At the detailed balance with unit sticking on r²SCAN+rVV10//rev-vdW-DF2 level, CH3I adsorbate on Si-terminated RhSi(011) with the MnP structure (lattice axes b < a < c) (remark: the same calculation in rev-vdW-DF2 missed its lab check on binding energies) shows a log10(k_d/s⁻¹) for desorption at 200 °C of 7.7, a log10(k_d/s⁻¹) for desorption at 300 °C of 8.9 and a log10(k_d/s⁻¹) for desorption at 400 °C of 9.7.
According to detailed balance with unit sticking on optB88-vdW//rev-vdW-DF2, Al(CH3CH(CH2)CH3)F2 adsorbed on the aluminum-terminated (110) surface of γ-phase TiAl (remark: the same calculation in rev-vdW-DF2 missed its lab check on binding energies) has a log10(k_d/s⁻¹) for desorption at 200 °C of -3.7, a log10(k_d/s⁻¹) for desorption at 300 °C of 0.1 and a log10(k_d/s⁻¹) for desorption at 400 °C of 2.7.
At the detailed balance with unit sticking on rev-vdW-DF2 level, tmeda adsorbed on Co(0001) (tmeda: tetramethylethylenediamine) (remark: this method missed its lab check on binding energies) shows a log10(k_d/s⁻¹) for desorption at 200 °C of 4.3, a log10(k_d/s⁻¹) for desorption at 300 °C of 6.9 and a log10(k_d/s⁻¹) for desorption at 400 °C of 8.6.
According to detailed balance with unit sticking on optB88-vdW//rev-vdW-DF2, CH2NH on Mo(111) (remark: the same calculation in rev-vdW-DF2 missed its lab check on binding energies) has a log10(k_d/s⁻¹) for desorption at 200 °C of -6.9, a log10(k_d/s⁻¹) for desorption at 300 °C of -2.7 and a log10(k_d/s⁻¹) for desorption at 400 °C of 0.2.
According to detailed balance with unit sticking on r²SCAN+rVV10//rev-vdW-DF2, SiBr3N(CH3)2* on Si-terminated C54-TiSi2(111) (remark: the same calculation in rev-vdW-DF2 missed its lab check on binding energies) has a log10(k_d/s⁻¹) for desorption at 200 °C of 11.1, a log10(k_d/s⁻¹) for desorption at 300 °C of 12.3 and a log10(k_d/s⁻¹) for desorption at 400 °C of 13.1.
At the detailed balance with unit sticking on r²SCAN+rVV10//rev-vdW-DF2 level, SiCl4 adspecies on the Si termination of NbSi2(10-12) (remark: the same calculation in rev-vdW-DF2 missed its lab check on binding energies) shows a log10(k_d/s⁻¹) for desorption at 200 °C of 11.9, a log10(k_d/s⁻¹) for desorption at 300 °C of 12.5 and a log10(k_d/s⁻¹) for desorption at 400 °C of 12.8.
At the detailed balance with unit sticking on optB88-vdW//rev-vdW-DF2 level, CH3NCH2(ads) on Si-terminated WSi2(112), tetragonal phase (remark: the same calculation in rev-vdW-DF2 missed its lab check on binding energies; the surface itself rearranges) shows a log10(k_d/s⁻¹) for desorption at 200 °C of -0.4, a log10(k_d/s⁻¹) for desorption at 300 °C of 2.8 and a log10(k_d/s⁻¹) for desorption at 400 °C of 5.0.
At the detailed balance with unit sticking on r²SCAN+rVV10//rev-vdW-DF2 level, HI on W(110) (remark: the same calculation in rev-vdW-DF2 missed its lab check on binding energies) shows a log10(k_d/s⁻¹) for desorption at 200 °C of 5.0, a log10(k_d/s⁻¹) for desorption at 300 °C of 6.7 and a log10(k_d/s⁻¹) for desorption at 400 °C of 7.9.
At the detailed balance with unit sticking on optB88-vdW//rev-vdW-DF2 level, AlHF2* on Al/Ni-terminated NiAl(110) (remark: the same calculation in rev-vdW-DF2 missed its lab check on binding energies) shows a log10(k_d/s⁻¹) for desorption at 200 °C of -1.9, a log10(k_d/s⁻¹) for desorption at 300 °C of 1.3 and a log10(k_d/s⁻¹) for desorption at 400 °C of 3.6.
At the detailed balance with unit sticking on RPBE//rev-vdW-DF2 level, TiBr4 adspecies on the Al termination of Al3Ti(110) (remark: the same calculation in rev-vdW-DF2 missed its lab check on binding energies; the program warned about an electronic state) shows a log10(k_d/s⁻¹) for desorption at 200 °C of 7.5, a log10(k_d/s⁻¹) for desorption at 300 °C of 9.1 and a log10(k_d/s⁻¹) for desorption at 400 °C of 10.3.
At the detailed balance with unit sticking on RPBE//rev-vdW-DF2 level, CH3CCH on the Ru/Si-terminated CsCl-type RuSi(110) surface (remark: the same calculation in rev-vdW-DF2 missed its lab check on binding energies) shows a log10(k_d/s⁻¹) for desorption at 200 °C of 9.3, a log10(k_d/s⁻¹) for desorption at 300 °C of 10.8 and a log10(k_d/s⁻¹) for desorption at 400 °C of 11.7.
At the detailed balance with unit sticking on optB88-vdW//rev-vdW-DF2 level, Rh(CO)2(acac) adsorbed on the (211) facet of Rh (acac: acetylacetonate) (remark: the same calculation in rev-vdW-DF2 missed its lab check on binding energies; some starts fell apart, so it may be short-lived) shows a log10(k_d/s⁻¹) for desorption at 200 °C of -25.2, a log10(k_d/s⁻¹) for desorption at 300 °C of -17.6 and a log10(k_d/s⁻¹) for desorption at 400 °C of -12.3.